DFT results

Hf0.5Zr0.5O2 (Pca2₁) doped with C at 12.5% of the cation sublattice, zero pressure, one Hf14Zr14C4O64 SQS by PBEsol (remark: not checked against measurements) → average high-frequency dielectric constant ε_∞ 4.96
tetragonal (P42/nmc) ZrO2:La with La at a cation-site fraction of 6.25% and compensating V_O at an O-site fraction of 1.56%, polar-phase (111) in-plane lattice, ε_∥ = -3%, this phase in its lowest-energy epitaxial orientation, single quasirandom Zr30La2O63 supercell by PBEsol (remark: not checked against measurements; the tetragonal cell is distorted, and is tetragonal only on average) → average high-frequency dielectric constant ε_∞ 5.29
polar o-Hf0.5Zr0.5O2 co-doped with cation-site V (12.5%) and anion-site N (6.25%), zero pressure, one Hf14Zr14V4O60N4 SQS by r2SCAN+rVV10 (remark: not checked against measurements) → average high-frequency dielectric constant ε_∞ 5.25
P42/nmc HfO2 with 6.25 cation% Ce layered plane by plane into adjacent cation planes normal to the polar phase's b-axis, Hf30Ce2O64 supercell, zero stress by HSE06 (remark: not checked against measurements) → average high-frequency dielectric constant ε_∞ 4.54
monoclinic HfO2, space group P21/c, with Ce substituted on 6.25% of the cation sublattice, zero pressure, one Hf30Ce2O64 SQS by r2SCAN+rVV10 (remark: not checked against measurements) → average high-frequency dielectric constant ε_∞ 4.71
tetragonal (P42/nmc) Hf0.5Zr0.5O2:Be with Be at a cation-site fraction of 3.12% and compensating V_O at an O-site fraction of 1.56%, polar-phase (111) in-plane lattice, ε_∥ = +2%, this phase in its lowest-energy epitaxial orientation, single quasirandom Zr16Hf15BeO63 supercell by r2SCAN+rVV10 (remark: not checked against measurements; the tetragonal cell is distorted, and is tetragonal only on average) → average high-frequency dielectric constant ε_∞ 4.81
polar orthorhombic (Pca21) ZrO2 with Ce on 6.25% of the cation sites, with the dopants filling adjacent cation planes in turn, normal to the polar phase's b axis, stress-free, Zr30Ce2O64 cell by LDA (remark: not checked against measurements) → average high-frequency dielectric constant ε_∞ 5.66
ZrO2 in the monoclinic P21/c phase, Gd substituting on 6.25% of cation sites and F on 3.12% of anion sites, zero pressure, one Zr30Gd2O62F2 SQS by r2SCAN (remark: not checked against measurements) → average high-frequency dielectric constant ε_∞ 4.74
Pb-doped monoclinic ZrO2 (P21/c) with Pb on 9.38% of cation sites and charge-compensating vacancies on 4.69% of O sites, zero pressure, one Zr29Pb3O61 SQS by HSE06 (remark: not checked against measurements) → average high-frequency dielectric constant ε_∞ 4.68
tetragonal (P42/nmc) ZrO2:Mg with Mg at a cation-site fraction of 3.12% and compensating V_O at an O-site fraction of 1.56%, polar-phase (111) in-plane lattice, ε_∥ = -1%, this phase in its lowest-energy epitaxial orientation, single quasirandom Zr31MgO63 supercell by LDA (remark: not checked against measurements) → average high-frequency dielectric constant ε_∞ 5.51
tetragonal (P42/nmc) ZrO2:Nd with Nd at a cation-site fraction of 12.5% and compensating V_O at an O-site fraction of 3.12%, zero pressure, one Zr28Nd4O62 SQS by PBEsol (remark: not checked against measurements) → average high-frequency dielectric constant ε_∞ 5.45
tetragonal P42/nmc ZrO2 containing 12.5 Y atoms per 100 cation sites and 3.12 compensating vacancies per 100 O sites (dopants successively filling adjacent cation sheets normal to the polar phase's [010] direction), Zr28Y4O62 supercell, zero stress by HSE06 (remark: the tetragonal cell is distorted, and is tetragonal only on average) → average high-frequency dielectric constant ε_∞ 4.56